Simulation summary

TASK predicts that H interstitial defect in the vicinity of the nitrided SiO₂/4H-SiC{0001} polar-face interface (in amorphous SiO₂, 0.2 Å from interface 2 (nitrided SiO₂ on C-face 4H-SiC(000-1)), bonded to 1 N for q = +1 and 1 C for q = -1) (remark: one site in one model; shallow levels aren't counted; includes a wider rearrangement of the stack; its rebonding leaves an atom further out short of a bond) has a stable charge with the Fermi level at the VBM of 4H-SiC of 1 e and a stable charge with the Fermi level at the CBM of 4H-SiC of -1 e.
r2SCAN on HSE06 geometries predicts that substitutional Ag on the Si site (AgSi) in beta-Si₃N₄ (charge -2, spin 1/2, about Cs symmetry, nucleus: N with 3 Si at 1.72 to 1.75 Å, 4.58 Å from the atom with the most spin) has a quadrupole coupling eQVzz/h of ¹⁴N of -2.14 MHz and a net spin on the atom (in its Voronoi cell) of 0.033 electrons.
PBE0-D3(BJ) on r2SCAN+rVV10 geometries predicts that the reaction Ge-Se + H2S → Ge-SH + H-Se of one molecule with one Ge-Se bond in amorphous GeSe2 (at one 2.39 Å bond picked as typical, with the attacked Ge bonded to 4 Se, and the leaving Se to 2 Ge at an angle of 80° to the bond) (remark: barely checked against measurements; a learned potential made the glass; probably about 0.2 eV too low, to judge by coupled cluster on molecules) has a transition-state energy (relative to the free gas and the empty glass) of 1.17 eV and an activation barrier (from the molecule's lowest state beside the bond) of 0.97 eV.
ωB97M-V//ωB97X-D3(BJ) gives the gas-phase dissociative electron attachment e⁻ + MgCp(tBu) → Mg(tBu)⁻ + Cp (remark: not checked against measurements) a thermochemical threshold energy at 0 K of 2.59 eV.
DD-RSH-CAM gives substitutional Nb on the B site (NbB) in cubic BAs (F-43m) (remark: less sure for a partly filled d or f shell) a transition level above valence band (+1/0) of 0.67 eV, a transition level below conduction band (+1/0) of 1.12 eV, a transition level above valence band (0/-1) of 1.18 eV and a transition level below conduction band (0/-1) of 0.61 eV.
transition-state theory on HSE06-D3(BJ)//r2SCAN+rVV10 predicts that the reaction H* + H* → H2(g) (recombinative desorption) at two top atoms that face each other across a trough (Al-H and N-H) on otherwise clean (10-10)-oriented AlN surface (surface supercell of 1.23 nm²) (remark: r2SCAN+rVV10 missed its lab check on barriers; the products lie above the transition state) has a log10 of the rate constant of crossing the barrier in s⁻¹ (1100 °C) of 8.8, a log10 of the rate constant of crossing the barrier in s⁻¹ (1350 °C) of 9.5 and a log10 of the rate constant of crossing the barrier in s⁻¹ (1600 °C) of 10.0.
rev-vdW-DF2 with HSE06 band edges gives Re on Mg's site in MgZnSe2 (P-4m2) (an ordered alloy, with the pure elements as reservoirs) (remark: not checked against measurements) a formation energy with Fermi level in mid gap of 5.58 eV and a most stable charge with Fermi level in mid gap of 1 e.
r2SCAN gives an O atom (bonded to 2 Ga and 2 Zn; 3.07 Å from the defect) at interstitial H (charge -1; as H on metal; nearest metals Ga at 1.6 Å, Zn at 2.5 Å, Zn at 3.0 Å, Zn at 3.1 Å and Zn at 3.2 Å) in amorphous gallium zinc oxide with an atomic Ga:Zn ratio of 2:1 (remark: such values missed their lab check; a learned potential made the glass; usually not the lowest form at this charge) a quadrupole coupling C_Q of ¹⁷O of 4.00 MHz and a field-gradient asymmetry η of 0.73.
HSE06 predicts that Cl_O in low-density a-InGaZnO₄ (4.75 g/cm³) (O site with Ga–O = 1.82 Å and In–O = 2.06, 2.11 Å before defect formation) (remark: a learned potential made the glass; not checked against measurements; one site in one model; a lower form of another sort isn't counted) has a Fermi level, counted upwards from the conduction band minimum, at which the ion takes two electrons and parts into a neutral O vacancy and a distant ion (charge +1) of -0.40 eV.
r2SCAN on HSE06 geometries gives Fe on Ga's site next to interstitial F in wurtzite GaN (P63mc) (charge -1, spin 5/2, about Cs symmetry, nucleus: N with 3 Ga at 1.88 to 1.96 Å and 1 Fe at 2.06 Å, 2.06 Å from the atom with the most spin) a quadrupole coupling eQVzz/h of ¹⁴N of -0.96 MHz and a net spin on the atom (in its Voronoi cell) of 0.179 electrons.
r2SCAN+rVV10 predicts that Ba-doped antipolar orthorhombic Pbca Hf₀.₅Zr₀.₅O₂ with 3.12% Ba on the cation sites and 1.56% charge-compensating O vacancies on the O sites (ε_xx = ε_yy = -2% referred to the polar phase's (001) plane, this phase's own lowest-energy orientation, one SQS realization, Zr₁₆Hf₁₅BaO₆₃) (remark: not checked against measurements) has a shortest edge of the pseudocubic cell of 4.942 Å, a middle edge of the pseudocubic cell of 5.167 Å and a longest edge of the pseudocubic cell of 5.272 Å.
HSE06 on r2SCAN geometries predicts that a Ga atom (bonded to 4 O; 2.76 Å from the defect) at interstitial H (charge +1; as a hydroxyl; nearest metals Zn at 2.4 Å, Zn at 2.4 Å, Zn at 2.6 Å, Ga at 2.8 Å and Zn at 2.8 Å) in amorphous In-Ga-Zn oxide (In:Ga:Zn = 1:3:6) (remark: such values missed their lab check; a learned potential made the glass; includes a lasting rearrangement of the glass) has a quadrupole coupling C_Q of ⁷¹Ga of -8.6 MHz.
optB88-vdW//rev-vdW-DF2 predicts that the reaction HI* → H* + I* on Si-terminated PtSi(011) (axes b < a < c) precovered with 6.3 I per nm² (A = 1.58 nm²) (remark: not checked against measurements; the surface itself rearranges) has a reaction energy (each species adsorbed separately) of 0.08 eV.
rev-vdW-DF2 with HSE06 band edges predicts that Ni on Bi's site in BiSbTe3 (P2/m) (an ordered alloy, with the pure elements as reservoirs) (remark: an unsure finite-size correction; not checked against measurements) has a formation energy with Fermi level in mid gap of 1.10 eV and a most stable charge with Fermi level in mid gap of -1 e.
r2SCAN+rVV10 gives the band of the C-H stretch of CH3 bonded to O (the highest in wavenumber of 3 such; one mode per cell) at the reacting site before the step OMe* + H* → MeOH (earlier: MeOH dissociates at a bond to H) on clean Ir(111) surface (simulation cell of 1.0 nm²) a mean length of the stretching bonds of 1.097 Å and a Cartesian force constant between the bond's two atoms (along the bond) of 28.6 eV/Å².
r2SCAN ΔSCF on r2SCAN+rVV10 geometries predicts that a surface O atom (bonded to 2 In, and to Si of the adsorbate; level with the adsorbate-free surface's top heavy atom) beside the adsorbed product of the step O-H* + SiH(NMe2)3 → O-SiH(NMe2)2* + HNMe2 on hydroxylated (111) surface of bixbyite-type In₂O₃ with a bridging OH coverage of 3.4 nm⁻² (coverage 0.56 × 10¹⁴ cm⁻²) (remark: its lab check passed, but had no case like this; the product may have lower forms) has a core-level O 1s binding energy (from the vacuum level of the adsorbate-free surface, calibrated to one measured line) of 534.92 eV, a core-level O 1s binding-energy shift (relative to the substrate's own line) of 1.05 eV, an initial-state part of the O 1s shift (relative to the substrate's own line) of 0.26 eV and a final-state (screening) part of the O 1s shift (relative to the substrate's own line) of 0.79 eV.
optB86b-vdW on r2SCAN geometries gives Ge impurity in MoP (P-6m2) (Δμ_i ≤ 0 and vacancy E_f ≥ 0 as the only bounds on the rich limits, no limits from other compounds) (remark: not checked against measurements) an equilibrium activation energy of diffusion as an interstitial, from its most stable site (Mo-rich) of 7.33 eV and an equilibrium activation energy of diffusion as an interstitial, from its most stable site (P-rich) of 5.96 eV.
r2SCAN ΔSCF on r2SCAN+rVV10 geometries gives a C atom (bonded to 3 H and C; one of 4 alike) of intact adsorbed SiH3(NiPr2) on bare (100)-oriented germanium surface with asymmetric dimers in a primitive (2×2) pattern (coverage 0.78 × 10¹⁴ cm⁻²) (remark: not checked against measurements) a core-level C 1s binding-energy shift (relative to C bonded to 3 H and C in gaseous SiH3(NiPr2)) of -0.20 eV, an initial-state part of the C 1s shift (relative to C bonded to 3 H and C in gaseous SiH3(NiPr2)) of 0.89 eV and a final-state (screening) part of the C 1s shift (relative to C bonded to 3 H and C in gaseous SiH3(NiPr2)) of -1.09 eV.
RPBE//rev-vdW-DF2 gives the reaction Ti(N(CH3)2)3Cp(g) + [AlCl3]2(g) + 3 H2(g) → TiAl(s) + AlCp(g) + 3/2 HN(CH3)2(g) + 3/2 CH3NCH2(g) + 6 HCl(g) (remark: this method missed its lab check, putting depositions too far uphill) an electronic reaction energy of 9.56 eV, a reaction free energy with each gas at 1 bar (200 °C) of 5.63 eV, a reaction free energy with each gas at 1 bar (300 °C) of 4.85 eV and a reaction free energy with each gas at 1 bar (400 °C) of 4.09 eV.
ωB97M-V//ωB97X-D3(BJ) gives the gas-phase dissociative electron attachment e⁻ + Pt(OH)(acac) → Pt(acac) + OH⁻ (acac: acetylacetonato) (remark: not checked against measurements) a thermochemical threshold energy at 0 K of 1.84 eV.
transition-state theory on RPBE with PBEsol's prefactor predicts that a lone Cu adatom on the Ag-alloyed Ru(0001) surface, with Ag in 25% of top-layer sites (remark: not checked against measurements; the added element's arrangement is assumed) has a rate per path of hopping in the easiest direction (25 °C) of 120000 s⁻¹, a rate per path of hopping in the easiest direction (100 °C) of 3.4e+06 s⁻¹ and a rate per path of hopping in the easiest direction (250 °C) of 1.6e+08 s⁻¹.
r2SCAN with a full core hole predicts that an O atom (neighbours Ga at 1.96 Å (which has 4 O), In at 2.22 Å (5 O), In at 2.27 Å (5 O), In at 2.30 Å (6 O); 2.42 Å from the defect) at an O vacancy (charge +2; the missing O was bonded to 4 In; nearest metals In at 2.2 Å, In at 2.4 Å, In at 2.6 Å, Ga at 2.7 Å and In at 2.8 Å) in a-In–Ga–Zn–O with cation ratio In:Ga:Zn = 2:3:1 (remark: such values missed their lab check; a learned potential made the glass) has a shift of the onset of the O K-edge absorption (relative to the same atom without the defect) of 0.14 eV and a shift of the centroid of the O K-edge absorption (relative to the same atom without the defect) of 0.02 eV.
PW6B95-D3(BJ)//ωB97X-D3(BJ) gives IrH(PF₃)₃ + NH₃ → IrH₂(NH₂)(PF₃)₃ (gas phase, oxidative addition) (remark: the same calculation in ωB97M-V missed its lab check on activation energies; a lower saddle may exist; strong spin-orbit coupling is left out) an activation enthalpy at 298 K (from separated reactants, triplet path) of 301.3 kJ/mol.
ωB97M-V/SMD//B3LYP-D4 gives the second saddle point for aqueous scission of the Si-N bond in Si(NH₂)F₂-NHSiH₃ by HF₂⁻ in the presence of NH₄⁺ (silicon nitride cluster model) (3 further explicit waters, etchant at 1 mol/L, its parts already together, associative path; at this point: H transfer) a Si-N Wiberg bond order (bond to the leaving group) of 0.80, an intrinsic atomic orbital charge on the central Si of 1.93 e and an intrinsic atomic orbital charge on the leaving N of -1.19 e.